Computed values

r²SCAN run on orthorhombic CaAg3In3 in #59 finished: ⟨V_Bader⟩(Ca) = 16.3 Å^3, ⟨V_Bader⟩(Ag) = 24.1 Å^3, ⟨V_Bader⟩(In) = 24.3 Å^3
r2SCAN+rVV10 run on cubic TeSe in #225 finished: stiffness coefficient c11 = 114 GPa, stiffness coefficient c12 = 44.9 GPa, stiffness coefficient c44 = 3.1 GPa
r²SCAN run on NdRh3B in Pm-3m finished: Nd 5d projected DOS at the Fermi level (states/eV per Nd atom) = 0.075, Rh 4d projected DOS at the Fermi level (states/eV per Rh atom) = 0.83, B 2p projected DOS at the Fermi level (states/eV per B atom) = 0.030
r²SCAN run on tetragonal Zr2Ni2Ge in #127 finished: real relative permittivity (n² − k²) at 633 nm = 3.0, absorptive part ε_2 of the complex permittivity for 633 nm light = 23
r²SCAN run on monoclinic Ba3Al10TiO20 in #12 finished: CBM effective mass = 5.30 m₀
r2SCAN+U run on Rh2O3(II)-type Fe2O3 in Pbcn finished: electron effective mass m_n* (density of states) = 8.1 m₀, effective density of states for electrons at T = 300 K = 5.8e+20 per cm³, energy separation to the next conduction band of the same spin = 0.00 eV, hole effective mass = 2.0 m₀, m_h* (DOS) = 3.1 m₀, effective valence band density of states (300 K) = 1.4e+20 per cm³
r²SCAN run on NaLuZn2F8 in I422 finished: per-atom electron population of the occupied Lu(5d) states = 0.9, centre of gravity of the occupied Lu 5d states with respect to the top of the valence band = -3.43 eV, per-atom electron population of the occupied Lu(4f) states = 14, centre of gravity of the occupied Lu 4f states with respect to the top of the valence band = -0.89 eV, per-atom electron population of the occupied Zn(3d) states = 9.9, centre of gravity of the occupied Zn 3d states with respect to the top of the valence band = -3.41 eV
r2SCAN shifted to the HSE06 gap + SOC run on trigonal RbCaBiBr6 in #149 finished: energy at which direct absorption first reaches 1 per micrometre = 3.23 eV, calculated E_onset − E_g = 0.01 eV, energy at which direct absorption first reaches 10 per micrometre = 3.36 eV, α_dir(589 nm) = 0.00 per μm, maximum theoretical PV efficiency for a 0.5-micrometer-thick absorber (direct absorption only) = 2.6 %